Task: estimate the PET-OMat-S (machine-learned potential) result for NbMo2CrN4 (P2/m) (+1.5% uniaxial strain along [100]).
Answer: E_strained − E_unstrained 2.468 meV atom⁻¹ and uniaxial normal stress (compression negative) 5.247 GPa

Q: What does PBEsol give for NaSr2SiCl (P4mm)?
A: The N(E) within ~0.2 eV of EF is 0.296 states/eV per atom.

Task: estimate the HSE06@PBE result for lanarkite (Pb2SO5).
Answer: calculated minimum direct energy gap 4.501 eV

Q: What does HSE06 give for ZnSiPSb (I212121)?
A: The calculated minimum direct energy gap is 1.062 eV.

Task: estimate the rev-vdW-DF2 result for rhombohedral PbSiPAs (R3m).
Answer: mean Fermi speed 10.04 10⁵ m/s

Q: What does vdW-DF give for WMo3S3Se5 (Pm)?
A: The calculated minimum direct energy gap is 1.038 eV.

Task: estimate the rev-vdW-DF2 result for ZrReS2Te2 (P-6m2).
Answer: volume 23 Å³ per atom

Task: estimate the LDA result for orthorhombic Sn2SiGe3 (Imm2) (+1% biaxial strain in the (001) plane).
Answer: volume 25 Å³ per atom

Task: estimate the PBE result for cubic Tl3TiF6 (Fm-3m).
Answer: ΔHf -2.4 eV/atom

Q: What does PBEsol give for tetragonal ordered Ba0.5Sr0.5TiO3 (P4/mmm) (-1.5% biaxial strain in the (001) plane) (remark: doubtful)?
A: The reciprocal of the direction-averaged inverse hole effective mass is 1.127 mₑ.

Task: estimate the revTPSS result for hexagonal MnNiP (P-62m) (-3.6% biaxial strain in the (0001) plane).
Answer: N(E) within ~0.2 eV of EF 0.500 states/eV per atom, degree of spin polarisation around EF -41.08 % and largest local magnetic moment (spin contribution) 2.159 μ_B

Q: What does PBE give for hexagonal Cd2Pb (P6_3/mmc) (at 6 GPa)?
A: The lattice parameter a is 5.227 Å, the lattice parameter c is 6.027 Å, the D_calc is 10.06 g/cc, the average nearest-neighbor distance ⟨dNN⟩ is 3.014 Å and the average distance from the Pb site to its 11 nearest neighbors is 3.211 Å.